Calculated properties

We ran RPBE//rev-vdW-DF2 on *AlI3 → *AlI2 + *I over Mo(110) (remark: the barrier may be too low, as DFT didn't follow the whole path; it probably has a faster way to split; no saddle, as the path falls straight to the products; a reactant or product has no intact minimum) and found that its maximum energy along the proposed reaction path, relative to the gas-phase reactant is -2.53 eV.